First-principles data

formula & space group & case & functional & remark & result \\
\hline
MgSn$_{2}$Sb$_{2}$ & P$\bar{3}$m1, #164 & - & r2SCAN+rVV10 & - & formation energy -0.15 eV/atom \\
CrOF & Pmn21 & - & r2SCAN+U & - & volume 10.5 Å³/atom \\
Ni2Pd5Cu4Au & Pmma & - & DFT-r2SCAN & the magnetic order is undecided & net magnetic moment 0.00 μB/atom \\
SrNiF6 & P42/mcm & - & DFT-r2SCAN & - & density 4.13 g/cm³; energy above competing phases 58 meV/atom; cohesive energy 4.15 eV/atom \\
Co$_{2}$GeAs & P$\bar{6}$m2, #187 & double counting: fixed, bands: pbesol, kelvin: 600 & PBEsol+DMFT at 600 K with a fixed double counting & - & magnetic ions' share of the states at the poorer edge of the gap by DMFT, taken as 0 if there is no gap or a wide band sets it 0.00 % \\
CaIr$_{2}$O$_{5}$ & P2/m, #10 & - & DFT-r2SCAN & - & volume 11.4 Å³/atom \\
Ba$_{2}$BiGaO$_{6}$(110) slab & Fm$\bar{3}$m, #225 & - & DFT-r2SCAN & - & surface energy 1.04 J/m2 \\
Nb$_{2}$CoC$_{2}$ & I4/mmm, #139 & double counting: fixed, bands: pbesol, kelvin: 600 & PBEsol+DMFT at 600 K with a fixed double counting & - & magnetic ions' share of the states at the poorer edge of the gap by DMFT, taken as 0 if there is no gap or a wide band sets it 0.00 % \\